AlRhIrMg (#216), (110) surface, 4.3 Å thick film by DFT-LDA -> vacuum work function 4.70 eV
BaPdSn3, (100) film, about 10 Å thick, with Au for the outermost Pd by HSE06 hybrid DFT -> vacuum work function 3.70 eV
Zr2Co2Al (P4/mbm), (100) surface, 13.7 Å film by r2SCAN+rVV10 -> vacuum work function 3.61 eV
Cr6ScGe6 (#191), (10-11) surface, 7.6 Å thick film by r2SCAN+rVV10 (remark: doubtful: the cells may be in different spin or electronic states, so their differences needn't come from the stated change) -> vacuum work function 4.64 eV
Sn2IrEu (#63), (001) surface, 3.7 Å thick film by GGA-PBEsol -> vacuum work function 4.19 eV
Sc6Zn5Si (Cmmm), (010) surface, 21.0 Å film by GGA-PBEsol -> vacuum work function 3.93 eV
PdV4 (#69), (010) surface, 4.2 Å thick film by HSE06 hybrid DFT -> vacuum work function 4.70 eV
Hf4CN3 (#123), (110) surface, 6.8 Å thick film by r2SCAN+D3(BJ)+SOC (remark: doubtful) -> vacuum work function 2.36 eV